DFT results

Crystal & Symmetry & Case & Method & Result \\
\hline
Nb$_{2}$W$_{2}$Mo & Cm, no. 8 & +1.5% equibiaxial strain in (001) & r2SCAN & longest W bond length in the first coordination shell 2.831 Å; strain perpendicular to the (001) plane -1.473 % \\
WNb$_{6}$ & Fmmm, no. 69 & - & PBEsol & longest W bond length in the first coordination shell 2.791 Å \\
HfWO$_{5}$ & Pmn2$_{1}$, no. 31 & -0.5% equibiaxial strain in (010) & LDA & longest W bond length in the first coordination shell 2.100 Å; strain perpendicular to the (010) plane 0.256 % \\
ordered Ta$_{0.5}$Nb$_{0.5}$WC$_{2}$ & P2/m, no. 10 & -1% equibiaxial strain in (100) & r2SCAN & longest W bond length in the first coordination shell 2.192 Å; strain perpendicular to the (100) plane 0.876 % \\